DFT results

When Zr2AgSi (P4/mmm) is calculated with r²SCAN, the formation enthalpy is -0.32 eV per atom.
We ran r²SCAN on HfAuCuIn (F-43m) and found that its formation enthalpy is -0.30 eV per atom.
We ran r²SCAN on Ga4Al3NSb6 (R3m) and found that its formation enthalpy is -0.09 eV per atom.
When Zn4SSe2Te (R3m) is calculated with r2SCAN+SOC (remark: doubtful: it includes the strain energy of another functional's geometry), the formation enthalpy is -0.47 eV per atom.
When HfScPdAu3 (Imm2) is calculated with TM, the formation enthalpy is -0.73 eV per atom.
We ran BLYP on PbGeSi8 (R3m) (remark: doubtful: it includes the strain energy of another functional's geometry) and found that its formation enthalpy is 0.19 eV per atom.
When ordered Ag2GeSTe1.5Se0.5 (P1) is calculated with r²SCAN, the formation enthalpy is -0.16 eV per atom.
When Li2SrSnSe4 (I-42m) is calculated with r2SCAN-L, the formation enthalpy is -1.27 eV per atom.
We ran HSE06+D3(BJ) on InGaSb2Se2Te4 (Pm) (remark: doubtful: it includes the strain energy of another functional's geometry) and found that its formation enthalpy is -0.26 eV per atom.
When Hf2TiCN2 (I4/mmm) is calculated with PET-OMat-S (machine-learned potential), the formation enthalpy is -1.55 eV per atom.
We ran rev-vdW-DF2 on W3Mo3Al2 (R32) and found that its formation enthalpy is -0.13 eV per atom.
When NaClF2 (C2/m) is calculated with GGA-PBEsol, the formation enthalpy is -1.65 eV per atom.
When RbScTe2 (R-3m) is calculated with PET-OMat-S (machine-learned potential), the formation enthalpy is -1.24 eV per atom.
When WO2Cl2 (phase not stated) is measured, the formation enthalpy is -780 kJ/mol (298 K). We ran rVV10 on WO2Cl2 (tungsten dichloride dioxide) (Pmc21) and found that its formation enthalpy is -1.78 eV per atom.
When RbSnInCl6 (P312) is calculated with vdW-DF-cx, the formation enthalpy is -1.54 eV per atom.
When ZrNiCuAl (P-6m2) is calculated with optB88-vdW, the formation enthalpy is -0.51 eV per atom.
We ran optB88-vdW on In4GaAsBi4 (R3m) (remark: doubtful: it includes the strain energy of another functional's geometry) and found that its formation enthalpy is 0.01 eV per atom.
When LiGaGeSeS3 (P1) is calculated with GGA-PBEsol, the formation enthalpy is -0.71 eV per atom.
When BaLa2ZnSe5 (I4/mcm) is calculated with r²SCAN, the formation enthalpy is -2.03 eV per atom.
When HfTiNbAu (P4mm) is calculated with HSE, the formation enthalpy is -0.23 eV per atom.
When Mg2Cu3Zn3 (Amm2) is calculated with GGA-PBEsol, the formation enthalpy is -0.06 eV per atom.
When LaMoN3 (Pmc21) is calculated with DFT-LDA (remark: doubtful: it includes the strain energy of another functional's geometry), the formation enthalpy is -1.22 eV per atom.
When Ti5Pd3 (P4/mmm) is calculated with r²SCAN, the formation enthalpy is -0.47 eV per atom.
When TiPdGe (P-62m) is calculated with LAK (remark: doubtful: it includes the strain energy of another functional's geometry), the formation enthalpy is -0.57 eV per atom.
We ran MS2 on NaAgIn2Se3Te (P1) (remark: doubtful: it includes the strain energy of another functional's geometry) and found that its formation enthalpy is -0.55 eV per atom.
We ran HSE on WB2 (R-3m) and found that its formation enthalpy is -0.35 eV per atom.
When SrCu2O3 (Cmmm) is calculated with HSE, the formation enthalpy is -1.25 eV per atom.
When ordered Ir2NiAl0.5In2.5 (I4/mmm) is calculated with HSE, the formation enthalpy is -0.34 eV per atom.
We ran PET-OMAD-S (machine-learned potential) on CaAgSb (F-43m) and found that its formation enthalpy is -0.66 eV per atom.
When InNbCu4 (F-43m) is calculated with vdW-DF2 (remark: doubtful: it includes the strain energy of another functional's geometry), the formation enthalpy is 0.27 eV per atom.
We ran r2SCAN+D3(BJ) on ZrSn3S7Se (P3m1) and found that its formation enthalpy is -0.89 eV per atom.
When BePbPAs (I212121) is calculated with DFT-LDA, the formation enthalpy is -0.03 eV per atom.